{"compound": "monoclinic Nb1 Se8 Ta1 W2", "space_group": "Pm", "method": "PBEsol", "DOS within ~0.4 eV of EF [states/eV per atom]": 0.571}